| crystal | symmetry | case | functional | remark | result | measured |
|---|---|---|---|---|---|---|
| Na2HgS2 | No. 139 | - | SevenNet-0 (machine-learned potential) | doubtful: the cell is unstable against strain in DFT | elastic constant C44 3.61 GPa; Poisson's ratio (Hill average) 0.324; longitudinal speed of sound in a polycrystal 2.874 km/s; transverse speed of sound in a polycrystal 1.466 km/s; elastic Debye temperature 163.9 K | - |
| 4H-Au | No. 194 | - | PET-OMat-S (machine-learned potential) | - | elastic constant C44 9.33 GPa; Poisson's ratio (Hill average) 0.464; longitudinal speed of sound in a polycrystal 2.825 km/s; transverse speed of sound in a polycrystal 0.736 km/s; elastic Debye temperature 95.54 K | Au (fcc, Fm-3m): Poisson's ratio = 0.42; Au (phase not stated): longitudinal speed of sound = 3.24 km/s (plate (bulk) velocity), transverse speed of sound = 1.2 km/s (293 K, isotropic solid), Debye temperature = 165 K (limit as T approaches 0 K) |
| CdSO4 | No. 82 | - | PET-OMAD-S (machine-learned potential) | - | elastic constant C44 7.18 GPa; Poisson's ratio (Hill average) 0.324; longitudinal speed of sound in a polycrystal 2.822 km/s; transverse speed of sound in a polycrystal 1.442 km/s; elastic Debye temperature 184.1 K | - |
| TiTaNb2C4 | No. 123 | - | MACE-MPA-0 (machine-learned potential) | - | elastic constant C44 171.7 GPa; Poisson's ratio (Hill average) 0.242; longitudinal speed of sound in a polycrystal 8.289 km/s; transverse speed of sound in a polycrystal 4.836 km/s; elastic Debye temperature 717.0 K | - |
| LiAlGeO4 | No. 82 | - | PET-MAD-S 1.6 (machine-learned potential) | - | elastic constant C44 57.30 GPa; Poisson's ratio (Hill average) 0.257; longitudinal speed of sound in a polycrystal 5.817 km/s; transverse speed of sound in a polycrystal 3.327 km/s; elastic Debye temperature 479.2 K | - |
| Na | Im-3m | at 8 GPa | DFT (PBEsol) | - | elastic constant C44 12.87 GPa; Poisson's ratio (Hill average) 0.411 | Na (Im-3m) at ambient pressure: Poisson's ratio = 0.34; Na (cubic, Im-3m) at ambient pressure: C44 = 4.19 GPa (single crystal, 299 K) |
| hcp Hf | No. 194 | - | PET-OMAD-S (machine-learned potential) | - | elastic constant C44 41.09 GPa; Poisson's ratio (Hill average) 0.294; longitudinal speed of sound in a polycrystal 3.372 km/s; transverse speed of sound in a polycrystal 1.821 km/s; elastic Debye temperature 216.8 K | C44 = 55.7 GPa (hcp, 298 K), Poisson's ratio = 0.26 (hcp, 298 K), longitudinal speed of sound = 3840 m/s (polycrystal), transverse speed of sound = 2000 m/s (hcp), Debye temperature = 252 K (99.96% purity) |
| GaB2As2Sb | No. 119 | - | DFT (PBEsol) | - | elastic constant C44 85.49 GPa; Poisson's ratio (Hill average) 0.204; Vickers hardness (empirical estimate) 10.95 GPa; longitudinal speed of sound in a polycrystal 5.901 km/s; transverse speed of sound in a polycrystal 3.598 km/s; elastic Debye temperature 452.1 K | - |